DFT results

Crystal  Space group  Theory  Formation energy from the elements [eV/atom]
7M weberite Ca₂O₇Ta₂  -  r2SCAN0  -3.35
LaIr2  Fd-3m  DFT (r2SCAN)  -0.79